Simulation summary

Task: estimate the a learned potential, in random cells that it relaxed and DFT didn't result for HgZn3Te4 [I-42m] (pair: Hg Zn).
Answer: ordering energy by a learned potential, in cells that it relaxed and DFT didn't 3 meV per atom

Q: What does a learned potential, in random cells that it relaxed and DFT didn't give for rhombohedral Mg2InSbO6 [R3] (pair: In Mg)?
A: The ordering energy by a learned potential, in cells that it relaxed and DFT didn't is 21 meV per atom.